compound	symmetry	method	highest spin magnetic moment among all atomic sites [Bohr magnetons]
Li₄MnCo₃O₈	R-3m	LDA	2.244